We ran PBEsol on Mg3HfTi2Pd6 (Cmmm) and found that its heat of formation is -0.64 eV atom⁻¹.
When Ba2FePbO6 (Fm-3m) is calculated with vdW-DF-cx (remark: not the ground state; doubtful: it includes the strain energy of another functional's geometry), the heat of formation is -2.08 eV atom⁻¹.
When RuF2Cl2 (Cmmm) is calculated with rVV10 (remark: not the ground state), the heat of formation is -1.31 eV atom⁻¹.
When trigonal Ti3Mo3C4 (P3m1) is calculated with PET-OMat-S (machine-learned potential), the heat of formation is -0.32 eV atom⁻¹.
When La3Ni2N6 (I4/mmm) is calculated with HSE06 (remark: not the ground state; doubtful), the heat of formation is -0.11 eV atom⁻¹.
We ran RPA@r2SCAN on rhombohedral LaScP2 (R-3m) and found that its heat of formation is -1.60 eV atom⁻¹.
When tetragonal ordered Si0.25Ge0.75 (P-4m2) is calculated with RPA@r2SCAN, the heat of formation is 0.01 eV atom⁻¹.
When CrFe2Ru (I-4m2) is calculated with r²SCAN (remark: doubtful: it includes the strain energy of another functional's geometry), the heat of formation is 0.26 eV atom⁻¹.
We ran PBEsol on cubic TiNi2 (Fd-3m) and found that its heat of formation is -0.38 eV atom⁻¹.
When Ag8Al3Ga3 (Pm) (Pm order with 67% unlike pairs) is calculated with PBEsol, the heat of formation is -0.04 eV atom⁻¹.
We ran r²SCAN on orthorhombic In4P2BiSb (Pmm2) and found that its heat of formation is -0.19 eV atom⁻¹.
We ran LDA on monoclinic W2ReS4Se2 (Cm) (remark: doubtful: it includes the strain energy of another functional's geometry) and found that its heat of formation is -0.70 eV atom⁻¹.
We ran PBEsol on orthorhombic ZrScRu (Pmmm) and found that its heat of formation is -0.41 eV atom⁻¹.
We ran PET-MAD-S 1.6 (machine-learned potential) on orthorhombic Ag2CdSnS2Se2 (Ama2) and found that its heat of formation is -0.34 eV atom⁻¹.
When tetragonal Ba2Pd4AuSb3 (P-4m2) is calculated with SevenNet-l3i5 (machine-learned potential), the heat of formation is -0.75 eV atom⁻¹.
We ran LDA on kesterite-type Cu2ZnGeTe4 (remark: doubtful: it includes the strain energy of another functional's geometry) and found that its heat of formation is -0.13 eV atom⁻¹.